Calculated properties

Task: estimate the r2SCAN+rVV10 result for rhombohedral MoS2(0001) with a trigonal SnSe2(0001) overlayer.
Answer: work of interfacial separation 0.28 J m⁻², closest atomic contact across the interface 3.46 Å and interface dipole -0.08 eV

Q: What does r2SCAN+rVV10 with HSE06 band edges give for P-4m2 HgCdTe2(001) [zincblende (100)] on Pnma YF3(010)?
A: The valence band lineup (HgCdTe2 measured from YF3) is 5.73 eV and the conduction band lineup (HgCdTe2 measured from YF3) is -4.15 eV.